orthorhombic MgSiN2 (Pna21)
functional: r2SCAN with the gap of HSE06, with independent particles
maximum principal index of refraction at λ = 1310 nm: 1.98

chalcopyrite InCuS₂ (I4̄2d)
functional: r2SCAN with the gap of HSE06, with independent particles
maximum principal index of refraction at λ = 1310 nm: 2.86

InLiK₂As₂ (Cmce)
functional: r2SCAN with the gap of HSE06, with independent particles
maximum principal index of refraction at λ = 1310 nm: 2.92

BeHgSe₂ (I4̄2d)
functional: r2SCAN with the gap of HSE06, with independent particles
maximum principal index of refraction at λ = 1310 nm: 2.85

Sc₂Se₂S (C2/m)
functional: r2SCAN with the gap of HSE06, with independent particles
maximum principal index of refraction at λ = 1310 nm: 2.85

InGeTe₃ (P3̄1m)
functional: r2SCAN with the gap of HSE06, with independent particles
maximum principal index of refraction at λ = 1310 nm: 3.69

InAgSeS (I2₁2₁2₁)
functional: r2SCAN with the gap of HSE06, with independent particles
maximum principal index of refraction at λ = 1310 nm: 2.66

InCd₂AgS₄ (Cm)
functional: r2SCAN with the gap of HSE06, with independent particles
maximum principal index of refraction at λ = 1310 nm: 2.43

AcAgSe2 (P21/c)
functional: r2SCAN with the gap of HSE06, with independent particles
maximum principal index of refraction at λ = 1310 nm: 2.81

Al₂CuAgSe₄ (I4̄2m)
functional: r2SCAN with the gap of HSE06, with independent particles
maximum principal index of refraction at λ = 1310 nm: 2.57